Simulation summary

At the vdW-DF-cx level, ZnCo2Ge in Fm-3m, No. 225 (on the lattice of FeCo2Ge) shows a density of states within about 0.2 eV of the Fermi energy of 0.661 states/eV per atom, an average Fermi velocity of 2.609 10⁵ m/s and a largest local magnetic moment (spin contribution) of 0.043 Bohr magnetons.
At the DFT-PBE level, CdPbS2 in P4/mmm, No. 123 (at 4 GPa) shows a min. optical phonon freq. at Γ (imag. as negative) of 41.35 cm^-1.
According to HSE06@PBE, In5AlP6 in Pm (+2% biaxial strain in the (001) plane, other dimensions held) has a computed minimum direct band gap of 1.171 eV.
According to PBE+D3(BJ), La4BiSb3 in Pm-3m (-2.25% uniaxial strain along [001], other dimensions held) has a strain-induced change in total energy of 7.977 meV atom⁻¹ and an axial stress under uniaxial loading (tensile positive) of -3.617 GPa.